Calculated properties

Calculations on an isolated sheet of HfSTe in P3m1 (N = 3 layers) with PBE+D3(BJ) yield an average nearest-neighbor distance ⟨dNN⟩ of 2.652 Å, a vertical distance between the top and bottom atoms of 15.74 Å and an average layer-to-layer distance of 6.253 Å.
With DFT (PBEsol), we obtain for the (100) surface of TiVSi2 in Immm (3.4 Å film) an average nearest-neighbor distance ⟨dNN⟩ of 2.501 Å, a slab thickness between the outermost nuclei of 1.998 Å and a minimum atomic pair distance r_min of 2.488 Å.
Calculations on the (010) surface of YInB2N4 in Cm (7.2 Å film) with DFT (PBE) yield an average nearest-neighbor distance ⟨dNN⟩ of 1.660 Å, a slab thickness between the outermost nuclei of 6.072 Å and a minimum atomic pair distance r_min of 1.306 Å.
With DFT (PBEsol), we obtain for the Ta₂NbV₂C₅ (001) surface in Immm (23.0 Å slab) an average nearest-neighbor distance ⟨dNN⟩ of 2.138 Å, a slab thickness between the outermost nuclei of 21.40 Å and a minimum atomic pair distance r_min of 2.051 Å.
With DFT (PBEsol), we obtain for the cubic AlAs (110) surface (18.1 Å slab) an average nearest-neighbor distance ⟨dNN⟩ of 2.448 Å, a slab thickness between the outermost nuclei of 16.53 Å and a minimum atomic pair distance r_min of 2.426 Å.
Calculations on a (001)-oriented film of CuNi₂Co₂ (thickness t ≈ 12 Å (ordered-cell indices), Ir substitution at the outermost Co sites) with DFT (PBEsol) yield an average nearest-neighbor distance ⟨dNN⟩ of 2.442 Å, a vertical distance between the top and bottom atoms of 11.39 Å and a separation between a replacement atom and the closest atom in the rest of the thin film of 2.470 Å.
With PBE+D3(BJ), we obtain for an isolated sheet of CrI₂ in Cmc2₁ (1 layer thick) an average nearest-neighbor distance ⟨dNN⟩ of 2.741 Å, a vertical distance between the top and bottom atoms of 3.307 Å, an a-axis lattice constant of 3.907 Å and a length of lattice vector b of 7.385 Å.
Calculations on an isolated sheet of TiTaS₂Se₂ in C2/m (N = 2 layers) with PBE+D3(BJ) yield an average nearest-neighbor distance ⟨dNN⟩ of 2.480 Å, a vertical distance between the top and bottom atoms of 9.206 Å and an average layer-to-layer distance of 5.913 Å.
With DFT (PBE), we obtain for the GaInNAs (112̄0) surface in R3m (3.7 Å slab) an average nearest-neighbor distance ⟨dNN⟩ of 2.112 Å, a slab thickness between the outermost nuclei of 3.014 Å and a minimum atomic pair distance r_min of 1.881 Å.
With DFT (PBE), we obtain for the YFeAsS (100) surface in P4/nmm (6.7 Å slab) an average nearest-neighbor distance ⟨dNN⟩ of 2.467 Å, a slab thickness between the outermost nuclei of 5.361 Å and a minimum atomic pair distance r_min of 2.275 Å.
With DFT (PBEsol), we obtain for a (110)-oriented film of PtFe (thickness ≈ 8 Å, Ni substituted for the outermost Fe) an average nearest-neighbor distance ⟨dNN⟩ of 2.534 Å, a vertical distance between the top and bottom atoms of 5.594 Å and a separation between a replacement atom and the closest atom in the rest of the thin film of 2.511 Å.
Calculations on a sheet of BiSbTe3 in C2/m (1 layer) with PBE+D3(BJ) yield an average nearest-neighbor distance ⟨dNN⟩ of 3.019 Å, a vertical distance between the top and bottom atoms of 7.498 Å, an a-axis lattice constant of 4.282 Å and a length of lattice vector b of 7.429 Å.
Calculations on the NbTiSi₄ (110) surface in F222 (4.2 Å slab) with DFT (PBE) yield an average nearest-neighbor distance ⟨dNN⟩ of 2.506 Å, a slab thickness between the outermost nuclei of 2.287 Å and a minimum atomic pair distance r_min of 2.463 Å.
Calculations on the SnGe₂SeTe₂ (112̄0) surface in P3m1 (8.5 Å slab) with DFT (PBE) yield an average nearest-neighbor distance ⟨dNN⟩ of 2.741 Å, a slab thickness between the outermost nuclei of 6.577 Å and a minimum atomic pair distance r_min of 2.638 Å.
Calculations on the (001) surface of Ruddlesden-Popper Ba2PbO4 in I4/mmm (13.4 Å film) with DFT (PBE) yield an average nearest-neighbor distance ⟨dNN⟩ of 2.339 Å, a slab thickness between the outermost nuclei of 11.04 Å and a minimum atomic pair distance r_min of 2.153 Å.
Calculations on the (100) surface of Ca4P2O in I4/mmm (6.8 Å film) with r2SCAN meta-GGA yield an average nearest-neighbor distance ⟨dNN⟩ of 2.508 Å, a slab thickness between the outermost nuclei of 4.968 Å and a minimum atomic pair distance r_min of 2.243 Å.
With rev-vdW-DF2, we obtain for an isolated sheet of Ge₂SeTe in P2₁/m (1 layer thick) an average nearest-neighbor distance ⟨dNN⟩ of 2.648 Å, a vertical distance between the top and bottom atoms of 8.789 Å, an a-axis lattice constant of 4.079 Å and a length of lattice vector b of 4.288 Å.
With DFT (PBEsol), we obtain for the GaIn₃P₂As₂ (010) surface in Cm (6.2 Å slab) an average nearest-neighbor distance ⟨dNN⟩ of 2.472 Å, a slab thickness between the outermost nuclei of 4.775 Å and a minimum atomic pair distance r_min of 2.319 Å.
With DFT (PBE), we obtain for the (11-20) surface of CsRbF2 in R-3m (6.3 Å film) an average nearest-neighbor distance ⟨dNN⟩ of 2.861 Å, a slab thickness between the outermost nuclei of 4.233 Å and a minimum atomic pair distance r_min of 2.820 Å.
Calculations on the (100) surface of RhCuAl4 in I422 (12.0 Å film) with DFT (PBEsol) yield an average nearest-neighbor distance ⟨dNN⟩ of 2.493 Å, a slab thickness between the outermost nuclei of 10.47 Å and a minimum atomic pair distance r_min of 2.451 Å.
Calculations on the (010) surface of SrCaNi4As4 in C2/m (4.1 Å film) with DFT (PBEsol) yield an average nearest-neighbor distance ⟨dNN⟩ of 2.392 Å, a slab thickness between the outermost nuclei of 2.567 Å and a minimum atomic pair distance r_min of 2.286 Å.
With DFT (PBEsol), we obtain for the hcp Sc (0001) surface (15.3 Å slab) an average nearest-neighbor distance ⟨dNN⟩ of 3.129 Å, a slab thickness between the outermost nuclei of 12.58 Å and a minimum atomic pair distance r_min of 3.108 Å.
With DFT (PBEsol), we obtain for the wurtzite CdTe (101̄0) surface in P6₃mc (15.9 Å slab) an average nearest-neighbor distance ⟨dNN⟩ of 2.779 Å, a slab thickness between the outermost nuclei of 13.78 Å and a minimum atomic pair distance r_min of 2.702 Å.
With DFT (PBE), we obtain for the VNb₂HfC₄ (112̄0) surface in R3m (7.9 Å slab) an average nearest-neighbor distance ⟨dNN⟩ of 2.099 Å, a slab thickness between the outermost nuclei of 6.383 Å and a minimum atomic pair distance r_min of 1.932 Å.
Calculations on an isolated sheet of InS in C2/m (N = 3 layers) with PBE+D3(BJ) yield an average nearest-neighbor distance ⟨dNN⟩ of 2.556 Å, a vertical distance between the top and bottom atoms of 11.48 Å and an average layer-to-layer distance of 4.237 Å.
With DFT (PBEsol), we obtain for the (11-20) surface of Al2O3 in R-3 (9.6 Å film) an average nearest-neighbor distance ⟨dNN⟩ of 1.814 Å, a slab thickness between the outermost nuclei of 9.085 Å and a minimum atomic pair distance r_min of 1.708 Å.
With PBE+D3(BJ), we obtain for an isolated sheet of Pd₃P₂S₈ in P3̄m1 (N = 3 layers) an average nearest-neighbor distance ⟨dNN⟩ of 2.118 Å, a vertical distance between the top and bottom atoms of 23.39 Å and an average layer-to-layer distance of 7.308 Å.
Calculations on the Ta₂ZrC₃ (010) surface in Immm (4.6 Å slab) with DFT (PBE) yield an average nearest-neighbor distance ⟨dNN⟩ of 2.176 Å, a slab thickness between the outermost nuclei of 2.419 Å and a minimum atomic pair distance r_min of 2.129 Å.
Calculations on the SiSn (112̄0) surface in P6₃/mmc (5.7 Å slab) with DFT (PBEsol) yield an average nearest-neighbor distance ⟨dNN⟩ of 2.727 Å, a slab thickness between the outermost nuclei of 3.584 Å and a minimum atomic pair distance r_min of 2.700 Å.
With DFT (PBE), we obtain for the (110) surface of CsCl-type LiAg in Pm-3m (6.7 Å film) an average nearest-neighbor distance ⟨dNN⟩ of 2.700 Å, a slab thickness between the outermost nuclei of 4.706 Å and a minimum atomic pair distance r_min of 2.642 Å.
Calculations on the AlGaN₂ (112̄0) surface in P3m1 (6.3 Å slab) with DFT (PBEsol) yield an average nearest-neighbor distance ⟨dNN⟩ of 1.844 Å, a slab thickness between the outermost nuclei of 4.819 Å and a minimum atomic pair distance r_min of 1.797 Å.
With DFT (PBE), we obtain for the CoMo₂S₄ (100) surface in C2/m (11.3 Å slab) an average nearest-neighbor distance ⟨dNN⟩ of 2.280 Å, a slab thickness between the outermost nuclei of 10.29 Å and a minimum atomic pair distance r_min of 2.201 Å.